Computed values

Al3In2PSb4 (Imm2), Sn dopant on a Sb site (Sn_{Sb}) (site 2 of 4), 1 in 20 by optB88-vdW (remark: doubtful) -> total spin magnetic moment of the cell 0.026 μB, largest on-site spin moment 0.004 μB
AlCo2Si2 (P-3m1), Au dopant on a Co site (Au_{Co}), 1 in 12 by HSE -> ΔE_sub 1.41 eV
Sc3ZrO6 (P21/m) by r²SCAN -> density of states within about 0.4 eV of the Fermi energy 0.094 states/eV per atom
PdAg2 (Pnma), (001) surface, 4.5 Å film by HISS -> E_vac − EF 4.57 eV